MgCd₅S₃Te₃ (Pm), under biaxial strain of +2.4% in the (001) plane
functional: PBE
longest Mg–X distance (X = first-shell neighbor): 2.914 angstrom
relative change in the (001) interplanar spacing: -1.819 %

perovskite MgGeO3 (Pnma), -0.5% biaxial strain in the (001) plane
functional: PBEsol
longest Mg–X distance (X = first-shell neighbor): 2.094 angstrom
relative change in the (001) interplanar spacing: 0.342 %

MgGeO2 (C2/m), at 20 GPa
functional: rev-vdW-DF2
longest Mg–X distance (X = first-shell neighbor): 2.091 angstrom
volumetric strain: -16.48 %

MgZn₂Te₃ (Cm), +3% axial strain in the [100] direction
functional: r2SCAN
longest Mg–X distance (X = first-shell neighbor): 2.819 angstrom
⟨ε_⊥⟩: -0.912 %

MgTiGeO₅ (Amm2), under biaxial strain of +4.5% in the (100) plane
functional: PBEsol
longest Mg–X distance (X = first-shell neighbor): 2.229 angstrom
relative change in the (100) interplanar spacing: -2.793 %

forsterite (Mg2SiO4) (Pnma), -4.5% uniaxial strain along [100]
functional: PBEsol
longest Mg–X distance (X = first-shell neighbor): 2.202 angstrom
⟨ε_⊥⟩: 1.031 %

MgW (Cmmm)
functional: PBEsol
longest Mg–X distance (X = first-shell neighbor): 3.355 angstrom

MgCdF4 (Cmmm), +1.5% biaxial strain in the (010) plane
functional: PBEsol
longest Mg–X distance (X = first-shell neighbor): 2.063 angstrom
relative change in the (010) interplanar spacing: -0.617 %

MgCd₃S₄ (Amm2), -3% axial strain in the [001] direction
functional: PBE
longest Mg–X distance (X = first-shell neighbor): 2.486 angstrom
⟨ε_⊥⟩: 1.243 %

Mg3Zn4O7 (Imm2)
functional: PBEsol
longest Mg–X distance (X = first-shell neighbor): 1.975 angstrom

MgAg₂ (Immm)
functional: LDA
longest Mg–X distance (X = first-shell neighbor): 3.039 angstrom

MgCdSn₂Se₄ (Cmmm)
functional: PBE
longest Mg–X distance (X = first-shell neighbor): 2.886 angstrom

MgZnSi2O6 (Cm), +1.5% biaxial strain in the (100) plane
functional: PBEsol
longest Mg–X distance (X = first-shell neighbor): 2.228 angstrom
relative change in the (100) interplanar spacing: -2.045 %

MgZn2O3 (Cmc21), +1.5% biaxial strain in the (001) plane
functional: PBE
longest Mg–X distance (X = first-shell neighbor): 2.004 angstrom
relative change in the (001) interplanar spacing: -1.483 %

Mg₄CdO₅ (Immm), at p = 4 GPa
functional: PBEsol
longest Mg–X distance (X = first-shell neighbor): 2.194 angstrom
volumetric strain: -2.414 %

MgZnGeO₄ (I2₁2₁2₁), +1.2% axial strain in the [010] direction
functional: PBE
longest Mg–X distance (X = first-shell neighbor): 1.988 angstrom
⟨ε_⊥⟩: -0.468 %

Mg₃MnO₄ (C2/m), -1.5% axial strain in the [001] direction
functional: PBEsol
longest Mg–X distance (X = first-shell neighbor): 2.130 angstrom
⟨ε_⊥⟩: 0.356 %

PbMgSSe (Pm), at p = 1 GPa
functional: rev-vdW-DF2
longest Mg–X distance (X = first-shell neighbor): 3.290 angstrom
volumetric strain: -2.331 %

CdSnMgO₃ (Pmm2)
functional: r2SCAN
longest Mg–X distance (X = first-shell neighbor): 1.994 angstrom

Mg₂ZnCl₆ (C2/m), under biaxial strain of +1% in the (100) plane
functional: PBE+D3(BJ)
longest Mg–X distance (X = first-shell neighbor): 2.506 angstrom
relative change in the (100) interplanar spacing: -0.550 %

Mg2SnSiN4 (C2), +2.4% biaxial strain in the (001) plane
functional: r2SCAN
longest Mg–X distance (X = first-shell neighbor): 2.158 angstrom
relative change in the (001) interplanar spacing: -1.974 %

Mg₅ZnO₆ (C2/m), under biaxial strain of -3% in the (001) plane
functional: PBE
longest Mg–X distance (X = first-shell neighbor): 2.117 angstrom
relative change in the (001) interplanar spacing: 1.558 %

Mg₃Mn₄O₇ (Immm), under biaxial strain of -2.4% in the (100) plane
functional: PBEsol
longest Mg–X distance (X = first-shell neighbor): 2.170 angstrom
relative change in the (100) interplanar spacing: 1.772 %

MgZnCl4 (C2/m), +3.6% biaxial strain in the (100) plane
functional: PBE+D3(BJ)
longest Mg–X distance (X = first-shell neighbor): 2.537 angstrom
relative change in the (100) interplanar spacing: -2.433 %